RPBE gives diffusion of the pair of substitutional O and a vacancy on N sites along the Σ7 (21-30) twin boundary in WC-type TaN (remark: not checked against measurements) a segregation energy relative to the same defect in bulk TaN (negative = favourable) of -3.96 eV.